crystal & space group & case & method & remark & result \\
\hline
Ag3KSe2 & C2/m, No. 12 & +3% biaxial strain in the (010) plane, other dimensions held & r2SCAN & - & strain-induced change in total energy 8.664 meV atom⁻¹; direction-averaged in-plane stress σip (positive for tension) 1.816 GPa \\
PtSr4O6 & R-3c, No. 167 & -1% uniaxial strain along [1-100] & PBEsol & - & strain-induced change in total energy 0.628 meV atom⁻¹; uniaxial stress σ (positive in tension) -1.218 GPa \\
ordered In0.5Ga0.25Al0.25Sb & Pm, No. 6 & +1.6% biaxial strain in the (100) plane, other dimensions held & PET-OMAD-S (machine-learned potential) & - & strain-induced change in total energy 4.839 meV atom⁻¹; direction-averaged in-plane stress σip (positive for tension) 1.481 GPa \\
RhRu & R-3m, No. 166 & -1.5% biaxial strain in the (11-20) plane & r2SCAN & doubtful & strain-induced change in total energy 13.80 meV atom⁻¹ \\
BaCaTi2O6 & Imm2 & +2% biaxial strain in the (100) plane & CHGNet 0.3.0 (machine-learned potential) & - & strain-induced change in total energy 6.973 meV atom⁻¹; direction-averaged in-plane stress σip (positive for tension) 4.227 GPa \\
ordered Sn0.5Ge0.5O2 & Cmmm, No. 65 & +2.4% uniaxial strain along [010], other dimensions held & r2SCAN & - & strain-induced change in total energy 7.963 meV atom⁻¹; uniaxial stress σ (positive in tension) 10.16 GPa \\
Ba3ZrTi2O9 & Pmm2 & +2.25% shear strain between [100] and [010] & PET-MAD-S 1.6 (machine-learned potential) & - & strain-induced change in total energy -0.888 meV atom⁻¹; shearing stress (τ) 2.313 GPa \\
ordered W0.5Mo0.5SSe & Pm, No. 6 & +4.5% uniaxial strain along [100], other dimensions held & PBE+D3(BJ) & - & strain-induced change in total energy 22.99 meV atom⁻¹; uniaxial stress σ (positive in tension) 8.423 GPa \\
Ge2CO2 & I-4m2, No. 119 & +1% biaxial strain in the (001) plane, other dimensions held & SevenNet-l3i5+D3(BJ) (machine-learned potential) & doubtful: it relaxed to a cell whose proportions differ from the given one's by over 8% & strain-induced change in total energy 1.648 meV atom⁻¹; direction-averaged in-plane stress σip (positive for tension) 1.943 GPa \\
TaTi5C4Si2 & P-3m1 & +4.5% shear strain between [1-100] and [11-20] & PET-OMat-S (machine-learned potential) & - & strain-induced change in total energy 9.134 meV atom⁻¹; shearing stress (τ) 5.292 GPa \\
Ni4La3Si4 & Immm, No. 71 & +1% biaxial strain in the (001) plane & PET-MAD-S 1.6 (machine-learned potential) & - & strain-induced change in total energy 1.592 meV atom⁻¹; direction-averaged in-plane stress σip (positive for tension) 1.360 GPa \\
Al4PAs2Sb & R3m & +1% uniaxial strain along [0001], other dimensions held & r2SCAN & - & strain-induced change in total energy 1.102 meV atom⁻¹; uniaxial stress σ (positive in tension) 1.468 GPa \\
W3MoO12 & P4 & -2.4% biaxial strain in the (100) plane & PET-MAD-S 1.6 (machine-learned potential) & - & strain-induced change in total energy 8.580 meV atom⁻¹; direction-averaged in-plane stress σip (positive for tension) -4.333 GPa \\
BeZn3Te4 & Cm & +3% uniaxial strain along [001], other dimensions held & PBE & - & strain-induced change in total energy 6.119 meV atom⁻¹; uniaxial stress σ (positive in tension) 2.385 GPa \\
MgZn2O3 & Cmc21 & -1% biaxial strain in the (010) plane & rigid-ion Morse (force field) & - & strain-induced change in total energy 1.000 meV atom⁻¹; direction-averaged in-plane stress σip (positive for tension) -1.354 GPa \\
TiSiC2 & P6_3mc, No. 186 & +3% biaxial strain in the (0001) plane, other dimensions held & PET-MAD-S 1.6 (machine-learned potential) & - & strain-induced change in total energy 26.64 meV atom⁻¹; direction-averaged in-plane stress σip (positive for tension) 11.37 GPa \\
ordered Zr0.5Ti0.5O2 & P2/c, No. 13 & +2.4% biaxial strain in the (001) plane, other dimensions held & rigid-ion Morse (force field) & - & strain-induced change in total energy 22.99 meV atom⁻¹; direction-averaged in-plane stress σip (positive for tension) 11.04 GPa \\
Li12Au4SO11 & Amm2 & +0.75% uniaxial strain along [010] & PBEsol & - & strain-induced change in total energy 0.178 meV atom⁻¹; uniaxial stress σ (positive in tension) 0.713 GPa \\
monoclinic AlNbO4 & C2/m & +1.2% uniaxial strain along [100] & LAK & - & strain-induced change in total energy 1.080 meV atom⁻¹; uniaxial stress σ (positive in tension) 2.645 GPa \\
Zn2MnTe3 & Cm, No. 8 & -1.6% uniaxial strain along [100] & PET-OMat-S (machine-learned potential) & - & strain-induced change in total energy 1.099 meV atom⁻¹; uniaxial stress σ (positive in tension) -0.744 GPa \\
Sn2NiPtHf2 & R3m, No. 160 & +1.5% biaxial strain in the (0001) plane & MACE-MPA-0 (machine-learned potential) & - & strain-induced change in total energy 6.714 meV atom⁻¹; direction-averaged in-plane stress σip (positive for tension) 3.479 GPa \\
wurtzite InSb & P6_3mc, No. 186 & +2.4% uniaxial strain along [11-20] & PBE & - & strain-induced change in total energy 3.090 meV atom⁻¹; uniaxial stress σ (positive in tension) 1.172 GPa \\
GeSb2SeTe3 & - & ultrathin sheet, +1% uniaxial strain along a shortest lattice vector, other dimensions held & PBEsol & - & strain-induced change in total energy 0.466 meV atom⁻¹; uniaxial stress (tension positive) 0.928 N/m \\
AlCaLiF6 (LiCAF) & - & +2% biaxial strain in the (0001) plane, other dimensions held & PET-OMAD-S (machine-learned potential) & - & strain-induced change in total energy 4.363 meV atom⁻¹; direction-averaged in-plane stress σip (positive for tension) 2.865 GPa \\